First-principles data

According to transition-state theory on HSE06-D3(BJ)//r²SCAN+rVV10, the reaction Mo(cht)(CO)3 → Mo(cht)(CO)2* + CO (Mo(cht)(CO)3 = tricarbonyl(cycloheptatriene)molybdenum) at a full inhibitor layer of (dimethylamino)trimethylsilane (bound by SiMe3(NMe2) + H* → SiC3H9* + C2H7N; 2.8 per nm²), less one molecule per cell, on a-SiO2 with a surface OH coverage of 4.1 per nm² (1.45 nm² cell, gas at 10 Pa) (remark: not checked against measurements; from a constrained structure, not a true saddle; one patch of a glass that a learned potential made; the slab has a lower form; with estimated vibrations) has a Arrhenius activation energy of the reaction from the adsorbed state (250 °C) of 2.04 eV, a log10 of the rate constant of the reaction from the adsorbed state in s⁻¹ (250 °C) of -6.9, a log10 of the reverse rate constant in s⁻¹ (250 °C) of 6.0 and a log10 of the reaction probability per collision (250 °C) of -17.9.
At the transition-state theory on rev-vdW-DF2//r²SCAN+rVV10 level, the reaction Ru(cymene)(chd) → C16H21Ru* + H* (by C-H scission; Ru(cymene)(chd) = (1,3-cyclohexadiene)(p-cymene)ruthenium) at a full inhibitor layer of (dimethylamino)trimethylsilane (bound by SiMe3(NMe2) → SiC5H14N* + ½ H2; 1.9 per nm²) on Ru (0001), bare (1.57 nm² cell, gas at 10 Pa) (remark: not checked against measurements; the inhibitors move aside, over an unknown barrier; with estimated vibrations) shows a Arrhenius activation energy of the reaction from the adsorbed state (250 °C) of 1.37 eV, a log10 of the rate constant of the reaction from the adsorbed state in s⁻¹ (250 °C) of -0.9, a log10 of the reverse rate constant in s⁻¹ (250 °C) of 11.9 and a log10 of the reaction probability per collision (250 °C) of -16.0.
According to transition-state theory on r²SCAN+rVV10, the reaction N-H* + HfCp(NMe2)3 → N-Hf(C5H5)(NMe2)2* + HNMe2 (HfCp(NMe2)3 = (cyclopentadienyl)tris(dimethylamido)hafnium) at a full inhibitor layer of CF3COOH (bound by CF3COOH + NH2* → C2O2F3* + NH3; 3.4 per nm²) on a-Si3N4 surface bearing 4.3 NH2 groups and 4.3 NH groups per nm² (1.16 nm² cell, gas at 10 Pa) (remark: not checked against measurements; from a constrained structure, not a true saddle; its edge-sharing tetrahedra may be unusually reactive; one patch of a glass that a learned potential made; the slab has a lower form; with estimated vibrations) has a Arrhenius activation energy of the reaction from the adsorbed state (250 °C) of 2.42 eV, a log10 of the prefactor of the reaction from the adsorbed state in s⁻¹ (250 °C) of 11.0, a log10 of the rate constant of the reaction from the adsorbed state in s⁻¹ (250 °C) of -12.3 and a log10 of the reaction probability per collision (250 °C) of -24.4.
According to transition-state theory on rev-vdW-DF2//r²SCAN+rVV10, the reaction [C2H5O]* + MoOCl4 → Cl* + [C2H5O]MoOCl3 at a full inhibitor layer of ethanol (bound by EtOH → C2H5O* + ½ H2; 6.7 per nm²) on bare TiN(100) slab (1.78 nm² cell, gas at 10 Pa) (remark: not checked against measurements; each molecule is taken to wait as the bound ion; from a constrained structure, not a true saddle; the adsorbed precursor is ionized, so this holds only at about one per cell; with estimated vibrations) has a Arrhenius activation energy of the reaction from the adsorbed state (400 °C) of 2.27 eV and a log10 of the rate constant of the reaction from the adsorbed state in s⁻¹ (400 °C) of -6.1.